DFT results

Q: What does r2SCAN give for hcp Ru Σ7 (21-30)[0001] symmetrical tilt grain boundary with Zr impurity (substituting for Ru 2.3 Å from the boundary plane, one solute atom per 0.61 nm²) (remark: this method missed its lab check)?
A: The segregation energy from a substitutional site in bulk Ru (negative if bound) is -0.99 eV.